First-principles data

According to SG4, orthorhombic ordered Hf0.75Zr0.25RhCuZn (#23) (remark: doubtful: it includes the strain energy of another functional's geometry) has a HfRhCuZn–ZrRhCuZn mixing energy (I-4m2 endmembers as reference) of 0.075 meV per atom.